Calculated properties

the C_Si defect near the SiO$_2$/4H-SiC interface, polar-face model 3 (4.1 Å inside the a-SiO$_2$ layer, measured from interface 1 with the Si-face (0001) of 4H-SiC, site bonded to 4 O atoms) was studied in DFT (r2SCAN) (remark: one site in one model; shallow levels aren't counted; includes a wider rearrangement of the stack), where its energetically favored charge state across the whole 4H-SiC bandgap equals 0.00 e.